First-principles data

Calculations on the second transition state in the aqueous cleavage of the Si-Si bond of SiH(SiH3)(OH)-SiH3 (a cluster model of silicon) by water (helped by NH3) (3 further explicit waters, etchant at 1 mol/L, associative path; at this point: Si-Si breaks) with B3LYP-D4/C-PCM yield a Si-Si bond distance (bond to the leaving group) of 3.119 Å and an absolute value of the imaginary frequency of 56 cm^-1. Calculations on N-site Sb (Sb_N) in wurtzite AlN (charge -1, spin 1/2, about Cs symmetry, nucleus: Al with 4 N at 1.86 to 1.90 Å, 4.92 Å from the atom with the most spin, mean of 2 alike) with PBEsol on HSE06 geometries (remark: the isotropic part lacks core polarization) yield an isotropic component of the aluminum-27 hyperfine interaction of 48.9 MHz and a ²⁷Al anisotropic hyperfine constant b (A∥ = a + 2b) of 1.15 MHz. Calculations on diffusion of the interstitial N along the (211) twin boundary in C11b WSi2 with RPBE (remark: not checked against measurements) yield an activation energy for migration along [1-20] of 1.13 eV, an activation energy for migration along [21-5] of 1.13 eV, a migration barrier along the easiest direction, referenced to bulk of 0.32 eV and a migration barrier in the easiest direction minus the bulk's, plus the segregation energy of -1.50 eV. Calculations on a C atom (bonded to O and 2 C) of intact adsorbed hexafluoroacetylacetone (enol) on a-Si2N2O terminated by NH2 (1.7 nm⁻²), OH (3.4 nm⁻²) and NH (3.4 nm⁻²) (areal coverage of 0.85 per square nanometer) with HSE06 ΔSCF on r2SCAN+rVV10 geometries (remark: not checked against measurements; one small patch, and a learned potential made the glass; the surface is metastable, as it has a lower form; at best metastable, as a reacted form is lower) yield a chemical shift in C 1s binding energy against C bonded to O and 2 C in gaseous 1,1,1,5,5,5-hexafluoro-2,4-pentanedione (bonds of 1.23, 1.43 and 1.54 Å to heavy atoms) of -2.50 eV.